Computed values

When FeNiLi$_2$ in P4mm is calculated with PBEsol, the density is 4.172 g/cm³, the mean NN distance is 2.463 Å, the unit-cell parameter a is 2.507 Å, the lattice constant c is 8.130 Å and the mean bond length between the Li site and its 12 nearest neighbours is 2.758 Å.
We ran r2SCAN on ordered Sr$_{0.5}$Ca$_{0.5}$Te$_2$ in P4/nbm and found that its average volume per atom is 33.4 Å³/atom.
We ran MACE-MPA-0 (machine-learned potential) on CdMg$_4$Se$_3$Te$_2$ in Cm (remark: without LO-TO splitting) and found that its highest Γ-point phonon frequency is 273 cm⁻¹.
We ran mBEEF on La$_4$RhAg$_3$ in Pmm2 (-2.25% (100) biaxial strain, out-of-plane dimension fixed) and found that its mean density of states in a window of roughly ±0.2 eV centred on E$_F$ is 0.787 states/eV per atom.
When La$_2$NiSnO$_6$ in P4/mmm (under an applied pressure of 6 GPa) is calculated with MACE-MPA-0 (machine-learned potential), the average volume per atom is 12.6 Å³/atom.
We ran PBEsol on FeMnS$_3$ in P2$_1$/m and found that its total magnetic moment per atom is 0.68 μB per atom.
We ran r2SCAN on Zr$_3$InN in Pm$\bar{3}$m (-3% strain along [001], no Poisson relaxation) and found that its axial stress under uniaxial loading (tensile positive) is -5.059 GPa.
When Pb$_4$SrTe$_5$ in R$\bar{3}$m (-0.8% isotropic strain within the (0001) plane) is calculated with r2SCAN, the unit-cell parameter a is 4.613 Å, the lattice constant c is 57.47 Å, the density is 7.313 g/cm³, the mean NN distance is 3.274 Å, the shortest Sr–neighbor distance in the first coordination shell is 3.326 Å and the largest Sr–ligand distance in the first coordination shell is 3.326 Å.
When CaGe$_4$O$_9$ in C2 is calculated with r2SCAN, the average volume per atom is 12.2 Å³/atom.
When Co$_2$PtAl$_3$ in P4/mmm is calculated with PBEsol+DMFT, the largest paramagnetic-state d-shell local moment at long times is 0.126 Bohr magnetons, the maximum instantaneous local moment of a d shell is 1.317 Bohr magnetons and the m*/m$_{band}$ is 1.265.
We ran PET-MAD-S 1.6 (machine-learned potential) on Ca2NbN3 in C2/c and found that its G$_{VRH}$ is 43.71 GPa, its E$_{VRH}$ is 112.3 GPa, its isotropic Poisson ratio (VRH) is 0.285, its v$_L$ (polycrystal) is 6.170 km/s, its isotropic aggregate V$_S$ is 3.386 km/s and its Debye temperature derived from elastic moduli is 449.6 K.
We ran SevenNet-l3i5 (machine-learned potential) on K2ZrTaO6 in Fm-3m and found that its ΔH$_f$ is -2.55 eV per atom.
When ordered Zr$_{0.5}$Ti$_{0.5}$Se$_3$ in P$\bar{1}$ (with the lattice vectors of ZrTiTe$_6$) is calculated with BEEF-vdW, the calculated E$_g$ is 0.81 eV.
We ran Stillinger-Weber (force field) on HgZn$_3$Se$_3$Te in P3m1 and found that its lowest zone-center optical phonon frequency (negative if imaginary) is 37.69 cm⁻¹.
When LaY$_3$Ag$_4$O$_4$ in I4mm is calculated with optPBE-vdW, the mean density of states in a window of roughly ±0.4 eV centred on E$_F$ is 0.222 states/eV per atom.
We ran ωB97X on C$_4$H$_7$BrINSe$_2$ in Cc and found that its calculated E$_g$ is 7.97 eV.